DFT results

Task: estimate the r2SCAN+rVV10 result for a surface Al atom (bonded to 9 Al, and to O of the adsorbate; level with the adsorbate-free surface's top heavy atom; one of 2 alike) beside reacted H2O2 (split into H2O (on Al) and O (on Al)) on adsorbate-free Al(111) (0.91 nm⁻² coverage) (remark: other products may be lower).
Answer: shortest Al–Al bond length 2.76 Å, longest Al-Al bond distance 3.00 Å and r(Al_surf–O_ads) 1.83 Å